Calculated properties

Q: What does r²SCAN+rVV10 give for the (10-10) La3CuGeSe7 surface in #173?
A: The ionization energy is 5.44 eV.

Task: estimate the r²SCAN+rVV10 result for the (011) surface of BaZn2O3 in Immm.
Answer: ionization energy 3.31 eV

Task: estimate the DFT (r2SCAN) result for the (211) Cu2InO4 surface in #88.
Answer: ionization energy 5.74 eV

Task: estimate the DFT (r2SCAN) result for the (01-1) surface of Ag2PbP2O7 (silver lead pyrophosphate) in #2.
Answer: ionization energy 6.38 eV

Task: estimate the DFT (r2SCAN) result for the (031) Mg8ZnN6 surface in #21.
Answer: ionization energy 3.23 eV

Q: What does r²SCAN+rVV10 give for the (011) Ba8V2ON8 surface in #2?
A: The ionization energy is 1.84 eV.

Q: What does DFT (r2SCAN) give for the (10-10) Cu18Sc17AlO36 surface in #164?
A: The ionization energy is 4.89 eV.

Q: What does DFT (r2SCAN) give for the (011) surface of NaSCN (sodium thiocyanate) in #62?
A: The ionization energy is 6.16 eV.